DFT results

[PBEsol] U2Cu2As3O (P4/nmm), Si replacing As (site 3 of 3), dopant: Si, 16.7%: N(E) within ~0.4 eV of EF = 1.350 states/eV per atom, degree of spin polarisation around EF = 78.59 %, total spin magnetic moment of the cell = 7.643 Bohr magnetons, highest spin magnetic moment among all atomic sites = 1.691 Bohr magnetons
[PBEsol] Ag5Al (P4/mmm), neutral Al interstitial, 24-atom cell: N(E) within ~0.4 eV of EF = 0.241 states/eV per atom
[optB88-vdW] 1T-ZrTe2 (P-3m1), vanadium replacing Zr, on 1 of 9 sublattice sites: N(E) within ~0.4 eV of EF = 0.367 states/eV per atom, degree of spin polarisation around EF = 26.10 %, total spin magnetic moment of the cell = 1.788 Bohr magnetons, highest spin magnetic moment among all atomic sites = 1.846 Bohr magnetons
[r²SCAN] Mg-Hf-Pt compound Mg2Hf2Pt3 (R-3m), Ta replacing Hf, on 1 of 8 sublattice sites: N(E) within ~0.4 eV of EF = 0.443 states/eV per atom